| Formula | Symmetry | Method | Result |
|---|---|---|---|
| orthorhombic BiVO₄ (010)/cubic BAs (110) | - | r²SCAN+rVV10 | work of separation 1.16 J/m²; shortest distance across 1.43 Å; interface dipole -0.488 eV |
| vanadium antimonate (VSbO₄) | I4₁md | DFT-r2SCAN | bulk modulus 218 GPa |
| tetragonal InGaP₂ (001) [zincblende (100)]/cubic ZnS (110) | - | r²SCAN+rVV10 | work of separation 0.565 J/m²; shortest distance across 2.26 Å; interface dipole -0.628 eV |
| cubic BaO (100)/cubic KI (110) interface, coincidence cell 2 | - | r²SCAN+rVV10 with HSE06 band edges | valence offset (film less substrate) 1.27 eV; conduction offset (film less substrate) -0.210 eV |
| Ga0.8125Al0.1875Sb–Al0.9375In0.0625Sb heterointerface grown on Al0.9375In0.0625Sb(001) | - | HSE06 with spin–orbit coupling | electron barrier from the first layer into the second 0.481 eV; hole barrier from the first layer into the second 0.388 eV; calculated first layer's gap 0.648 eV; calculated second layer's gap 1.52 eV |
| KNbO₃–Na₀.₅K₀.₅SbO₃ heterointerface grown on KNbO₃(001) | - | a dielectric-dependent hybrid with spin–orbit coupling | hole barrier from the first layer into the second 0.405 eV; calculated first layer's gap 2.89 eV; calculated second layer's gap 1.90 eV |
| cubic Au (111)/tetragonal CuAlSe₂ (101), coincidence cell 3 | - | r²SCAN+rVV10 | shortest distance across 2.50 Å; interface dipole 0.422 eV |
| MoSe2 on MgAl2Se4 | - | r²SCAN+rVV10 with HSE06 band edges | electron barrier from the lower sheet into the upper -0.519 eV |